Calculated properties

1. InGaAl5P7 (R3m), neutral Al vacancy (site 4 of 5), 42-atom cell: BEEF-vdW largest on-site spin moment 0.245 μ_B
2. tetragonal HfO2, (101) surface, 8.8 Å film: PBEsol E_vac − E_CBM 2.59 eV [experiment: HfO2 (phase not stated): electron affinity = 2.7 eV]
3. LiRbTe (P4/nmm, no. 129), point defect Ba_Rb, 1 in 16: MS1 (remark: doubtful) total spin magnetic moment of the cell 0.991 μ_B
4. AtBi2LuO4 (P4/mmm, no. 123), point defect Pb_Bi, 1 in 8: PBEsol substitution energy E_sub 0.76 eV
5. Fr2NiCl6 (Fm-3m), (110) surface, 10.9 Å film: r2SCAN+rVV10 calculated minimum vertical band gap 0.814 eV
6. Ag2InGaSe2Te2 (C2), (100) surface, 9.3 Å film: HSE06 (remark: doubtful: the cells may differ in a second way, such as a distortion that only some of them made, so their differences needn't come from the stated change) calculated E_gap 2.20 eV
7. NiO4V (C2/c, no. 15): r2SCAN electron effective mass m* 2.39 m0
8. A15 Nb3Pt (Pm-3n, no. 223), point defect Zn_Nb, 1 in 24: r2SCAN+SOC (remark: doubtful: it includes the strain energy of another functional's geometry) substitution energy E_sub 0.31 eV
9. AuGaZr6 (Pm-3, no. 200), point defect Al_Ga, 1 in 4: HSE12 mean density of states in a window of roughly ±0.4 eV centred on EF 0.609 states/eV per atom
10. BiCa2O6Sb (R3, no. 146), point defect Va_O^{0} (4-fold site), 40-atom cell: r2SCAN average outward movement of the atoms coordinating the defect site -0.044 angstrom, maximum change in position of a host atom 0.259 angstrom
11. Co4RuSi5 (P4/mmm, no. 123), (110) surface, 8.0 Å film: r2SCAN E_vac − EF 4.76 eV
12. Cl6Cu2Mo (R3, no. 146), two-dimensional crystal, 1 layer: r2SCAN mean density of states in a window of roughly ±0.2 eV centred on EF 0.574 states/eV per atom, spin polarisation near the Fermi level 99.99 %, largest on-site spin moment 1.817 μ_B
13. FeGaPt3 (C2/c, no. 15), (010) surface, 7.2 Å film: HSEsol calculated E_gap 0.00 eV
14. CuHf6Te2 (P-62m, no. 189), (10-10) surface, 19.5 Å film: HSE06 calculated E_gap 0.00 eV
15. Hf2In5 (P4/mbm, no. 127), (100) surface, 10.2 Å film: r2SCAN+SOC mean density of states in a window of roughly ±0.2 eV centred on EF 0.655 states/eV per atom
16. Ba2ZrTiO6 (P4mm), neutral Zr interstitial, 30-atom cell, from the pure elements: PBEsol (remark: doubtful: the cell isn't fully relaxed) E_f 5.68 eV
17. Au4Ta (C2/m, no. 12): HISS mean density of states in a window of roughly ±0.4 eV centred on EF 0.473 states/eV per atom
18. Fe3Sb8Zn (P2/m, no. 10): r2SCAN mean density of states in a window of roughly ±0.4 eV centred on EF 0.463 states/eV per atom, spin polarisation near the Fermi level -29.53 %, largest on-site spin moment 1.648 μ_B
19. MgCrO3 (R-3): LDA mean density of states in a window of roughly ±0.2 eV centred on EF 0.643 states/eV per atom, spin polarisation near the Fermi level 100 %, largest on-site spin moment 1.872 μ_B
20. Ti5Zn2Al (I4/mmm), V substituting for Ti (next to 4 Al and 8 Ti), 1 in 20: PBEsol (remark: doubtful: it relaxed to a cell whose proportions differ from the given one's by over 8%) substitution energy E_sub 0.33 eV
21. B2Cu2S3Se (C2, no. 5), point defect Pd_Cu, 1 in 8: PBEsol (remark: doubtful) substitution energy E_sub 0.84 eV
22. MoReS3Se (Pmm2, no. 25), point defect Ga_Re (next to 4 S and 2 Se), 1 in 4: r2SCAN+D3(BJ) substitution energy E_sub 1.27 eV
23. Sc2SiTe (R-3m), (10-10) surface, 4.5 Å film: PBEsol E_vac − EF 3.89 eV
24. MgZr3Rh4 (R-3m), neutral Mg vacancy, 32-atom cell, from the pure elements: r2SCAN E_f 1.95 eV